DFT results

At the r2SCAN+rVV10//rev-vdW-DF2 level, the reaction Al(CH3)2F* → Al(CH3)2* + F* on Mo(110) (remark: the same calculation in rev-vdW-DF2 missed its lab check) shows an apparent activation energy relative to the gas-phase reactant of -1.51 eV.
According to rev-vdW-DF2, the reaction Rh(acac)(cod)* → Rh(cod)* + acac* on Rh(111) precovered with 10.2 H per nm² (1.57 nm² cell, acac: acetylacetonate, cod: 1,5-cyclooctadiene) (remark: this method missed its lab check on clean surfaces' barriers; any barrier to entering the layer is left out; DFT didn't follow the whole path) has an apparent activation energy relative to the gas-phase reactant of -1.97 eV.
At the r2SCAN+rVV10//rev-vdW-DF2 level, the reaction Cu(hfac)(vtms)* → Cu(vtms)* + hfac* on Al-terminated θ-CuAl2(001) precovered with 15.9 Al per nm² (1.83 nm² cell, hfac: hexafluoroacetylacetonate, vtms: vinyltrimethylsilane, SiC5H12) (remark: the same calculation in rev-vdW-DF2 missed its lab check on clean surfaces' barriers; the saddle has no imaginary mode on a rigid slab; the surface itself rearranges) shows an apparent activation energy relative to the gas-phase reactant of -3.11 eV and a transition-state destabilization relative to the clean surface, both energies referenced to the gas (positive = less stable) of 0.20 eV.
At the rev-vdW-DF2 level, the reaction Ru(C2H5)Cp(CO)2* → Ru(C2H4)Cp(CO)2* + H* on Ru(0001) precovered with 10.1 O per nm² (1.59 nm² cell) (remark: this method missed its lab check on clean surfaces' barriers; any barrier to entering the layer is left out) shows an apparent activation energy relative to the gas-phase reactant of -0.40 eV.
At the RPBE//rev-vdW-DF2 level, the reaction SiI3N(CH3)2* → N(CH3)2* + SiI3* on Si-terminated tetragonal MoSi2(112) (remark: only an estimate, as no saddle converged; further bonds break past the saddle) shows an apparent activation energy relative to the gas-phase reactant of 1.00 eV.
According to r2SCAN+rVV10//rev-vdW-DF2, the surface reaction SiClI3_ads → SiI3_ads + Cl_ads on CoSi(100), Co/Si termination (remark: the same calculation in rev-vdW-DF2 missed its lab check; the slab's lower magnetic state isn't used) has an apparent activation energy relative to the gas-phase reactant of -1.84 eV.